When a (110) slab of zinc-blende InSb (9.4 Å film) is calculated with DFT-PBEsol, the E_vac − E_CBM is 3.7 eV. Experimentally, the (110) surface of InSb (F-43m) has an electron affinity of 4.59 eV (single crystal, (110) face, photoelectric threshold minus gap).
We ran Stillinger-Weber (force field) on Cd2Hg3SeTe4 (Imm2) and found that its lowest Γ-point phonon frequency excluding acoustic modes (imaginary reported as negative) is 35.92 1/cm.